Q: What does PBEsol give for Pd3Ni2 (space group C2/c)?
A: The lowest optical-branch frequency at the BZ center (negative for an imaginary mode) is 70.01 1/cm.

Task: estimate the SevenNet-0 (machine-learned potential) result for YZn2Ga2 (space group P4/nmm).
Answer: lowest optical-branch frequency at the BZ center (negative for an imaginary mode) 36.21 1/cm

Q: What does PET-OMat-S (machine-learned potential) give for Ti2IrGe2 (space group P4/mnc)?
A: The lowest optical-branch frequency at the BZ center (negative for an imaginary mode) is 59.61 1/cm.

Task: estimate the PET-OMAD-S (machine-learned potential) result for TaWCN (space group P-6m2).
Answer: lowest optical-branch frequency at the BZ center (negative for an imaginary mode) 96.13 1/cm

Task: estimate the MACE-MPA-0+D3(BJ) (machine-learned potential) result for InGa5Te3Se3 (space group Cm).
Answer: lowest optical-branch frequency at the BZ center (negative for an imaginary mode) 37.37 1/cm

Task: estimate the PBEsol result for Fr2RbLuF6 (space group Fm-3m).
Answer: lowest optical-branch frequency at the BZ center (negative for an imaginary mode) -57.00 1/cm, one-third of the trace of the high-frequency dielectric tensor 2.366, zero-frequency electronic refractive index (directional average) 1.538 and Δn (ne − no) 0.000

Q: What does EAM (force field) give for Fe5Ni7 (space group C2/m)?
A: The lowest optical-branch frequency at the BZ center (negative for an imaginary mode) is 138.7 1/cm.

Q: What does LDA give for WNi2Cu (space group P4/mmm)?
A: The lowest optical-branch frequency at the BZ center (negative for an imaginary mode) is 143.2 1/cm.

Q: What does PBEsol give for YNbN2 (space group P63/mmc)?
A: The lowest optical-branch frequency at the BZ center (negative for an imaginary mode) is 117.4 1/cm.

Task: estimate the PBEsol result for BaAu2GaAl (space group I-4m2).
Answer: lowest optical-branch frequency at the BZ center (negative for an imaginary mode) 61.81 1/cm

Q: What does PET-OMat-S (machine-learned potential) give for CuFeSb (space group P4/nmm)?
A: The lowest optical-branch frequency at the BZ center (negative for an imaginary mode) is 84.18 1/cm.

Task: estimate the PET-MAD-S 1.6 (machine-learned potential) result for WHg2TlF6 (space group Immm).
Answer: lowest optical-branch frequency at the BZ center (negative for an imaginary mode) 22.38 1/cm

Q: What does PBEsol give for KClF2 (space group R-3m)?
A: The lowest optical-branch frequency at the BZ center (negative for an imaginary mode) is 89.63 1/cm.

Q: What does PBEsol give for BaCoO3 (space group Cmcm) (remark: doubtful)?
A: The lowest optical-branch frequency at the BZ center (negative for an imaginary mode) is -266.4 1/cm.

Task: estimate the PET-OMat-S (machine-learned potential) result for SrIrCoB2 (space group I-4m2).
Answer: lowest optical-branch frequency at the BZ center (negative for an imaginary mode) 94.65 1/cm

Q: What does PET-OMAD-S (machine-learned potential) give for PdRhSe3 (space group R-3)?
A: The lowest optical-branch frequency at the BZ center (negative for an imaginary mode) is 98.65 1/cm.